Simulation summary

compound, space group, system, theory, remark, result
HfSn2GeO8(100), "Cmmm, orthorhombic", film 9.9 angstroms in thickness, hybrid DFT (HSE06), -, mean nearest-neighbor separation 1.954 Å; slab thickness between the outermost nuclei 9.056 Å; min. internuclear distance 1.804 Å
YZr4O9, P1, "neutral O vacancy (site 9 of 9), 28-atom cell, from the pure elements", vdW-DF-cx, doubtful: it includes the strain energy of another functional's geometry, defect formation energy 6.3 eV
Zr4PdAg, "P4/mmm, tetragonal", -, SevenNet-l3i5 (machine-learned potential), -, lowest Γ-point phonon frequency excluding acoustic modes (imaginary reported as negative) 59.65 1/cm
ScNi3PtAu, "R3m, rhombohedral", -, r2SCAN+rVV10, -, volume 14 Å3/atom
Sc2CS, R-3m, "neutral C vacancy, 28-atom cell", hybrid DFT (HSE06), -, average DOS within approximately ±0.4 eV of the Fermi level 0.165 states/eV per atom
HfNb2C2, "C2/m, monoclinic", "Y_Hf center, substituted fraction x = 1/7", r2SCAN+SOC, -, average DOS within approximately ±0.4 eV of the Fermi level 0.333 states/eV per atom
Zr4Au2ZnHg, Cmmm, -, DFT-PBEsol, -, "average DOS within approximately ±0.4 eV of the Fermi level 0.940 states/eV per atom; energy of mixing ΔE_mix (reference states: Zr2AuZn and Zr2AuHg, both in space group I4/mmm) 6.766 meV/atom"
Ba2Ga3Al4Ge, P-4m2, "Bi substituting for Ge, 1 in 4", r2SCAN+rVV10, -, substitution energy 0.7 eV